Simulation summary

Crystal	Space group	Case	Theory	Remark	Classical capture barrier from the configuration-coordinate curves (electron capture at charge 0) [eV]
monoclinic HfO2	P21/c	Na on Hf's site, net spin 1 μB at charge 0 and 0 μB at charge -1, in a metastable form at charge 0	DD-r2SCAN	such barriers missed their lab check, and real ones can be far lower	2.49